Computed values

formula, symmetry, theory, ΔE_f [eV per atom]
Ge3(BO3)N3, P63/m, r2SCAN, -1.11